According to HSE06 hybrid DFT, Gd₃WO₆(BO₃) in P6₃ has a calculated direct band gap of 4.90 eV and a calculated E_g^SOC of 4.78 eV.

According to r2SCAN+U, CaTiF₅ in C2/c has a calculated direct band gap of 2.07 eV.

According to HSE06 hybrid DFT, Mg₂Ga₂Te₂S₃ in P-3m1 has a calculated direct band gap of 2.87 eV, a density ρ of 3.95 g/cm3 and an E_compound − E_competing phases of 17 meV/atom.

Experiment gives LuInO3 (P63cm) a density of 8.3 g/cm³. At the PBE0 level, LuInO₃ in P6₃cm shows a calculated direct band gap of 4.32 eV, a density ρ of 8.27 g/cm3 and an E_compound − E_competing phases of 24 meV/atom.

According to r2SCANh, BeCdGe₂P₄ in I-4 has a calculated direct band gap of 2.07 eV, a calculated E_g^SOC of 1.74 eV, a density ρ of 4.10 g/cm3 and an E_compound − E_competing phases of 45 meV/atom.

According to HSE06+D3, AsTeSe in C2/m has a calculated direct band gap of 0.25 eV, a density ρ of 6.02 g/cm3 and an E_compound − E_competing phases of 48 meV/atom.

At the HSE06 hybrid DFT level, Au₂SnTe₂S in Cmc2₁ shows a calculated direct band gap of 0.18 eV and a calculated E_g^SOC of 0.06 eV.

Measurements on BaFeF4 (Cmc21) find a density of 4.74 g/cm³. At the HSE06 hybrid DFT level, BaFeF₄ in Cmc2₁ shows a calculated direct band gap of 3.92 eV, a density ρ of 4.79 g/cm3 and an E_compound − E_competing phases of 1 meV/atom.